DFT results

| Formula | Space group | Case | Functional | Remark | Result |
|---|---|---|---|---|---|
| Mg4Rh2PtAu | R-3m | (10-10) surface, 5.1 Å film | HSE06 | - | average DOS within approximately ±0.2 eV of the Fermi level 0.358 states/eV per atom |
| Mn2Hg5 | P4/mbm | (100) surface, 14.6 Å film | PBEsol | - | average DOS within approximately ±0.2 eV of the Fermi level 0.641 states/eV per atom; near-E_F spin polarization -41.86 %; maximum spin magnetic moment on a single atom 3.833 μ_B |
| Ti3Cu2Ga (110) | P4/mmm, no. 123 | film 7.9 angstroms in thickness | r2SCAN | - | average DOS within approximately ±0.2 eV of the Fermi level 1.208 states/eV per atom |
| La2AgSi (010) | P21/m, no. 11 | film 4.4 angstroms in thickness | PBEsol | - | average DOS within approximately ±0.2 eV of the Fermi level 0.818 states/eV per atom |
| V2WFe (110) | Fm-3m, no. 225 | film 4.2 angstroms in thickness | PBEsol | - | average DOS within approximately ±0.2 eV of the Fermi level 1.329 states/eV per atom |
| Ca2MgIn6 | - | film with its surfaces parallel to the (10-10) planes, ~11 Å thick, indexed on the ordered crystal's axes, outermost In replaced by Tl | PBEsol | - | average DOS within approximately ±0.2 eV of the Fermi level 0.422 states/eV per atom |
| Sr2AuCu | P21/m | - | HSE06 | - | average DOS within approximately ±0.2 eV of the Fermi level 0.481 states/eV per atom |
| LaCu2P2 | P4/nmm, no. 129 | - | r2SCAN | - | average DOS within approximately ±0.2 eV of the Fermi level 0.169 states/eV per atom |
| Mo8Cr (100) | I4/mmm, no. 139 | film 9.3 angstroms in thickness | PBEsol | - | average DOS within approximately ±0.2 eV of the Fermi level 0.842 states/eV per atom |
| Ti3MoGa2 | P4/mmm, no. 123 | - | HSEsol | - | average DOS within approximately ±0.2 eV of the Fermi level 0.366 states/eV per atom |
| ThSe | Pm-3m | (110) surface, 20.4 Å film | HSE06 | - | average DOS within approximately ±0.2 eV of the Fermi level 0.622 states/eV per atom |
| Mn3Rh (111) | Pm-3m, no. 221 | film 8.2 angstroms in thickness | WC | - | average DOS within approximately ±0.2 eV of the Fermi level 1.349 states/eV per atom |
| Sc2RuIr | - | film with its surfaces parallel to the (110) planes, roughly 9 Å in thickness, outermost Ir sites occupied by Pt | LDA | - | average DOS within approximately ±0.2 eV of the Fermi level 0.681 states/eV per atom |
| HfNiSi3 | Cmmm | (100) surface, 7.7 Å film | r2SCAN+rVV10+SOC | - | average DOS within approximately ±0.2 eV of the Fermi level 0.355 states/eV per atom |
| V4MoMn5 | P4/mmm | (110) surface, 6.0 Å film | r2SCAN | doubtful | average DOS within approximately ±0.2 eV of the Fermi level 0.903 states/eV per atom; near-E_F spin polarization -11.50 %; maximum spin magnetic moment on a single atom 3.221 μ_B |
| MgPd8 | I4/mmm | (100) surface, 4.1 Å film | PBEsol | - | average DOS within approximately ±0.2 eV of the Fermi level 1.993 states/eV per atom |
| ZrPdAg | P63/mmc | (11-20) surface, 9.4 Å film | HSE03 | - | average DOS within approximately ±0.2 eV of the Fermi level 0.793 states/eV per atom |
| Hf4AuSnN2 (11-20) | P-6m2, no. 187 | film 8.1 angstroms in thickness | optPBE-vdW | - | average DOS within approximately ±0.2 eV of the Fermi level 0.515 states/eV per atom |
| Zr3AlN | Cmcm, no. 63 | - | PBEsol | - | average DOS within approximately ±0.2 eV of the Fermi level 0.627 states/eV per atom |
| MgHf5N6 (010) | C2/m, no. 12 | film 9.5 angstroms in thickness | PBEsol | - | average DOS within approximately ±0.2 eV of the Fermi level 0.392 states/eV per atom |
| Mn3Ru2CoAs3 (010) | Amm2, no. 38 | film 22.0 angstroms in thickness | r2SCAN+rVV10 | - | average DOS within approximately ±0.2 eV of the Fermi level 0.424 states/eV per atom; near-E_F spin polarization -4.12 %; maximum spin magnetic moment on a single atom 4.096 μ_B |
| Mg4Y3Cu2 | - | film with its surfaces parallel to the (001) planes, ~8 Å thick, indexed on the ordered crystal's axes, outermost Y replaced by La | r2SCAN | doubtful | average DOS within approximately ±0.2 eV of the Fermi level 0.599 states/eV per atom |
| PdSn (10-10) | P63/mmc, no. 194 | film 3.5 angstroms in thickness | HSE06 | - | average DOS within approximately ±0.2 eV of the Fermi level 0.501 states/eV per atom |
| Ru3Co2Ni (11-20) | P3m1, no. 156 | film 7.9 angstroms in thickness | r2SCAN | - | average DOS within approximately ±0.2 eV of the Fermi level 1.009 states/eV per atom; near-E_F spin polarization -23.36 %; maximum spin magnetic moment on a single atom 2.141 μ_B |